AlInCu2O4 (P2/m, No. 10) by HSE06 → calculated smallest direct gap 2.479 eV
Al6Ni6Sc (Immm, No. 71) by PBE → net spin moment 0.0 μB per atom
Nb2Ta2HfSi5 (R3m, No. 160) by rVV10 (remark: doubtful: it includes the strain energy of another functional's geometry) → E_f -0.1 eV per atom
TiHfS4 (P-3m1, No. 164), -1% isotropic strain within the (0001) plane by PET-OMat-S+D3(BJ) (machine-learned potential) (remark: without LO-TO splitting) → maximum zone-center phonon frequency (no LO-TO splitting) 365 cm⁻¹
TaSi2C3 (I-4m2, No. 119) by PET-OMat-S (machine-learned potential) → incompressibility 196 GPa
ZrHf2CN2 (C2/m, No. 12), chemically ordered, C2/m by LDA → density of states N(E) averaged over approximately E_F ± 0.4 eV 0.247 states/eV per atom
Ba2SnTiO6 (Fm-3m) by PBEsol (remark: doubtful: it includes the strain energy of another functional's geometry) → relative total energy (Amm2 phase taken as zero) -8.76 meV per atom
HfTiO4 (P-3m1) by HSE03 → calculated smallest direct gap 4.787 eV
TiCaSrO4 (I4mm, No. 107), -3% isotropic strain within the (001) plane by LDA → hole effective mass m_h* harmonically averaged over directions 1.361 mₑ
LiRh2La2 (P4/mbm, No. 127) by PET-OMAD-S (machine-learned potential) → C44 19.13 GPa, Poisson's ratio from the Hill-averaged bulk and shear moduli 0.377, longitudinal wave velocity of the polycrystalline aggregate 3.559 km s⁻¹, transverse elastic wave velocity in the polycrystal 1.583 km s⁻¹, Debye temperature (elastic) 189.1 K
Te2Ta2O9 (Fdd2, No. 43) by PBE0 → calculated smallest direct gap 5.061 eV
GaAlO3 (R3c, No. 161) by PET-MAD-S 1.6 (machine-learned potential) → atomic volume 9 Å³ per atom
SnAg2Au3 (C2/m, No. 12), -0.5% isotropic strain within the (001) plane by r²SCAN → atomic volume 18 Å³ per atom
Ba2LaVO6 (C2/m) by r²SCAN → calculated smallest direct gap 1.962 eV
Ge3Si2C (I-4m2) by PBE → C44 77.61 GPa, Poisson's ratio from the Hill-averaged bulk and shear moduli 0.209, theoretical Vickers hardness (H_v, empirical model) 9.864 GPa, longitudinal wave velocity of the polycrystalline aggregate 6.459 km s⁻¹, transverse elastic wave velocity in the polycrystal 3.919 km s⁻¹, Debye temperature (elastic) 486.5 K
SnPbI6 (R3, No. 146) by r2SCAN+D3(BJ) → calculated band gap 1.0 eV
VAuO2 (R-3m, No. 166) by PET-OMAD-S (machine-learned potential) → atomic volume 13 Å³ per atom
Ta2Hf3Se8Te2 (P3m1, No. 156), at 1.5 GPa by r2SCAN+D3(BJ) → a 3.646 angstrom, lattice constant c 31.02 angstrom, density 8.299 g cm⁻³, mean nearest-neighbour distance 2.651 angstrom, shortest bond length from Ta to its first coordination sphere 2.617 angstrom, largest Ta–ligand distance in the first coordination shell 2.618 angstrom
SnSiO4 (P21), +1% biaxial strain in the (010) plane, other dimensions held by HSE06@PBE → calculated band gap 4.2 eV
Sn2ZrS6, isolated sheet, +1% in-plane biaxial strain by HSE06@PBE → calculated band gap 1.9 eV
NbLi4O4 (I4/m, No. 87), at 8 GPa by PET-OMAD-S (machine-learned potential) → atomic volume 10 Å³ per atom
Pt2HfLa (Amm2, No. 38) by PET-OMAD-S (machine-learned potential) → atomic volume 21 Å³ per atom
Ni5PtSi3 (Amm2, No. 38), -1.2% isotropic strain within the (001) plane by PBEsol → density 9.215 g cm⁻³, mean nearest-neighbour distance 2.279 angstrom, shortest bond length from Pt to its first coordination sphere 2.339 angstrom, strain perpendicular to the (001) plane 1.510 %
YF, sheet by WC → density of states N(E) averaged over approximately E_F ± 0.2 eV 1.752 states/eV per atom
Hf2BiKO6 (C2/m, No. 12) by PBEsol+U → conduction-band effective mass 1.26 mₑ
AgLuPF (R3m, No. 160), at 8 GPa by LDA (VWN) → calculated band gap 0.4 eV
orthorhombic PtSi (Pnma, No. 62), -4.5% isotropic strain within the (001) plane by PET-OMat-S (machine-learned potential) → E(ε) − E(0) 56.15 meV per atom, mean biaxial stress (tension positive) -12.36 GPa
BiZnPd2 (Fm-3m, No. 225) by PET-OMAD-S (machine-learned potential) → C11 129.2 GPa, C12 117.2 GPa, C44 -16.50 GPa
Mn2LiNaF7 (Imm2, No. 44) by r²SCAN → net spin moment 0.8 μB per atom
La2GeSiO7 (Cm, No. 8) by r2SCAN+D3(BJ)-ATM (remark: doubtful) → hole effective mass m_h* harmonically averaged over directions 1.651 mₑ
LiI (Fm-3m, No. 225), at 4 GPa by GW (G₀W₀@PBE) → calculated smallest direct gap 6.569 eV; vs experiment: LiI (rock salt, Fm-3m) at ambient pressure: band gap = 6.1 eV (mostly low-temperature values)
Al3As2Sb (I-4m2, No. 119) by PBE → conduction-band effective mass 0.11 mₑ